Simulation summary

orthorhombic ordered Mg<sub>0.25</sub>Cd<sub>0.25</sub>Hg<sub>0.5</sub>Te (space group Pmm2), uniaxially strained by +0.75% along [001]
functional: HSE06@PBE
calculated E<sub>g</sub>^dir: 0.967 eV

cubic HgMnNi<sub>2</sub> (space group Fm-3m)
functional: PET-OMat-S (machine-learned potential)
remark: without LO-TO splitting
ω<sub>max</sub>(Γ): 207 cm⁻¹